DFT results

CsAuTe (Pmma), (001) surface, 7.3 Å film by PBEsol+D3(BJ) (remark: doubtful: it includes the strain energy of another functional's geometry) => specific surface energy 0.28 J m-2
Sr4PbS5 (I4/m), (110) surface, 20.0 Å film by PET-OMat-S (machine-learned potential) => specific surface energy 0.59 J m-2
Ag2AlCu3 (P2/m, no. 10), (001) facet, thickness t = 13.1 Å by r2SCAN => specific surface energy 1.20 J m-2
ScZn2Zr (Cmcm, no. 63), (010) facet, thickness t = 14.0 Å by r2SCAN => specific surface energy 1.60 J m-2
Ag2Al4Ga (R-3m, no. 166), (11-20) facet, thickness t = 4.5 Å by SevenNet-0 (machine-learned potential) => specific surface energy 0.77 J m-2
Ni7Pt3 (Pmm2, no. 25), (110) facet, thickness t = 4.2 Å by EAM (force field) => specific surface energy 2.09 J m-2
Ge3NbTi4 (I4/mcm, no. 140), (100) facet, thickness t = 10.0 Å by HSE06 (remark: doubtful: it includes the strain energy of another functional's geometry) => specific surface energy 2.29 J m-2
O3Rh2 (Pbcn, no. 60), (010) facet, thickness t = 5.2 Å by PBEsol => specific surface energy 1.71 J m-2
O4SnZr (C2/c, no. 15), (010) facet, thickness t = 10.6 Å by HISS (remark: doubtful: it includes the strain energy of another functional's geometry) => specific surface energy 0.85 J m-2
AgPt4 (C2/m, no. 12), (001) facet, thickness t = 12.0 Å by PBEsol => specific surface energy 2.29 J m-2
AgGaSc (Immm, no. 71), (100) facet, thickness t = 6.7 Å by vdW-DF2 (remark: doubtful: it includes the strain energy of another functional's geometry) => specific surface energy 0.95 J m-2
GaIr3Y2 (P6_3/mmc, no. 194), (10-10) facet, thickness t = 14.2 Å by HSE06 (remark: doubtful: it includes the strain energy of another functional's geometry) => specific surface energy 2.03 J m-2
CaRh2Ge2 (P4/nmm), (100) surface, 8.4 Å film by LDA (remark: doubtful: it includes the strain energy of another functional's geometry) => specific surface energy 1.41 J m-2
MgS2Zn (Pnma, no. 62), (010) facet, thickness t = 9.1 Å by HISS (remark: doubtful: it includes the strain energy of another functional's geometry) => specific surface energy 0.70 J m-2
EuIrSn2 (Cmcm), (010) surface, 16.5 Å film by CHGNet 0.3.0 (machine-learned potential) => specific surface energy 0.32 J m-2
Y4CTe2 (C2/m), (001) surface, 14.6 Å film by PBEsol => specific surface energy 0.60 J m-2
CoPTe (P2_1/c, no. 14), (001) facet, thickness t = 11.5 Å by PBEsol => specific surface energy 0.81 J m-2
Ru2Ta3W (P4/mmm, no. 123), (101) facet, thickness t = 9.0 Å by HISS (remark: doubtful: it includes the strain energy of another functional's geometry) => specific surface energy 3.58 J m-2
IrY5Zn4 (P4/mmm, no. 123), (110) facet, thickness t = 4.9 Å by HSE12 (remark: doubtful: it includes the strain energy of another functional's geometry) => specific surface energy 1.19 J m-2
CGeSiSn (Pmm2, no. 25), (100) facet, thickness t = 5.4 Å by HSE06 (remark: doubtful: it includes the strain energy of another functional's geometry) => specific surface energy 0.93 J m-2
C4TaW2Zr (P2_1/m, no. 11), (010) facet, thickness t = 4.7 Å by HSE06 (remark: doubtful: it includes the strain energy of another functional's geometry) => specific surface energy 3.28 J m-2
BaNiGe2 (R-3m), (10-10) surface, 11.7 Å film by r2SCAN => specific surface energy 0.87 J m-2
BaScAgS2Se (Cmcm), (110) surface, 3.8 Å film by HISS (remark: doubtful: it includes the strain energy of another functional's geometry) => specific surface energy 0.56 J m-2
Ca3Ag2Zn (Cmmm), (100) surface, 5.1 Å film by r2SCAN (remark: doubtful: it includes the strain energy of another functional's geometry) => specific surface energy 0.63 J m-2
Ba2Pt3Zn6 (P-62m, no. 189), (10-10) facet, thickness t = 20.3 Å by PET-MAD-S 1.6 (machine-learned potential) => specific surface energy 0.69 J m-2
KSrSb (P63/mmc), (10-10) surface, 5.0 Å film by LDA (remark: doubtful: it includes the strain energy of another functional's geometry) => specific surface energy 0.88 J m-2
WGeAs (C2/m), (010) surface, 9.8 Å film by r2SCAN => specific surface energy 1.80 J m-2
Pb6S5Te (P2/m, no. 10), (110) facet, thickness t = 3.7 Å by HSE06 => specific surface energy 0.40 J m-2
MgPb2SSe2 (Imm2, no. 44), (010) facet, thickness t = 8.8 Å by r2SCAN => specific surface energy 0.28 J m-2
BaSr2RhO5 (Immm), (100) surface, 7.6 Å film by SevenNet-0 (machine-learned potential) => specific surface energy 0.70 J m-2
CoMnO6Y2 (P2_1/c, no. 14), (010) facet, thickness t = 5.6 Å by PET-OMat-S (machine-learned potential) => specific surface energy 1.10 J m-2
NbNiSi (Pnma, no. 62), (001) facet, thickness t = 3.5 Å by PET-OMat-S (machine-learned potential) => specific surface energy 2.26 J m-2